Computed values

When Ca6SnSiNF [F-43m] is calculated with HSE06 hybrid DFT, the theoretical Eg is 0.65 eV.
When Ag3ScGa2Se6 [I-4] is calculated with r2SCAN meta-GGA, the theoretical minimum direct band gap is 1.514 eV.